Simulation summary

crystal  symmetry  case  functional  average electron effective mass [m_0]
Al5As4Sb  R3m  +1.6% uniaxial strain along [0001]  DFT-PBEsol  0.32